{"formula": "CuSn2Sb3", "sg": "Cc", "xc": "r2SCAN+rVV10", "remark": "only rough, in a semimetal", "ratio of the second-greatest to the greatest of the three principal plasma energies": 0.79}
{"formula": "Na3Cd5", "sg": "I-4m2", "xc": "r2SCAN+rVV10", "ratio of the second-greatest to the greatest of the three principal plasma energies": 1, "share of sunlight that a flat surface absorbs [%]": 21, "transmittance of daylight through a film 10 nm thick [%]": 24, "plasmonic quality −ε1/ε2 at 633 nm": 1.51, "reflectance at 633 nm [%]": 81, "contrast of the reflectance between polarisations at 633 nm [points]": 2}
{"formula": "NbNi4", "sg": "Imma", "xc": "r2SCAN", "ratio of the second-greatest to the greatest of the three principal plasma energies": 0.93, "share of sunlight that a flat surface absorbs [%]": 35, "transmittance of daylight through a film 10 nm thick [%]": 9, "plasmonic quality −ε1/ε2 at 633 nm": 0.00, "reflectance at 633 nm [%]": 65, "contrast of the reflectance between polarisations at 633 nm [points]": 3}
{"formula": "Au2TeSe2", "sg": "C2/m", "xc": "r2SCAN+rVV10", "ratio of the second-greatest to the greatest of the three principal plasma energies": 0.96, "share of sunlight that a flat surface absorbs [%]": 39, "transmittance of daylight through a film 200 nm thick [%]": 0.00, "plasmonic quality −ε1/ε2 at 555 nm": 0.35, "reflectance at 555 nm [%]": 58, "contrast of the reflectance between polarisations at 555 nm [points]": 34}
{"formula": "Hf6PtAl2", "sg": "P-62m", "xc": "r2SCAN", "ratio of the second-greatest to the greatest of the three principal plasma energies": 0.30, "share of sunlight that a flat surface absorbs [%]": 45, "transmittance of daylight through a film 10 nm thick [%]": 22, "plasmonic quality −ε1/ε2 at 633 nm": 0.00, "reflectance at 633 nm [%]": 49, "contrast of the reflectance between polarisations at 633 nm [points]": 10}
{"formula": "Sc3Zn11", "sg": "Immm", "xc": "r2SCAN", "ratio of the second-greatest to the greatest of the three principal plasma energies": 0.80, "share of sunlight that a flat surface absorbs [%]": 37, "transmittance of daylight through a film 10 nm thick [%]": 30, "plasmonic quality −ε1/ε2 at 800 nm": 0.74, "reflectance at 800 nm [%]": 70, "contrast of the reflectance between polarisations at 800 nm [points]": 6}
{"formula": "Mn2Al", "sg": "I4/mmm", "xc": "r2SCAN+rVV10", "ratio of the second-greatest to the greatest of the three principal plasma energies": 0.49, "share of sunlight that a flat surface absorbs [%]": 45, "transmittance of daylight through a film 10 nm thick [%]": 23, "plasmonic quality −ε1/ε2 at 633 nm": 0.00, "reflectance at 633 nm [%]": 51, "contrast of the reflectance between polarisations at 633 nm [points]": 3}
{"formula": "HfNi12Zn3", "sg": "P4/mmm", "xc": "r2SCAN", "ratio of the second-greatest to the greatest of the three principal plasma energies": 1, "share of sunlight that a flat surface absorbs [%]": 35, "transmittance of daylight through a film 10 nm thick [%]": 22, "plasmonic quality −ε1/ε2 at 633 nm": 0.49, "reflectance at 633 nm [%]": 66, "contrast of the reflectance between polarisations at 633 nm [points]": 1}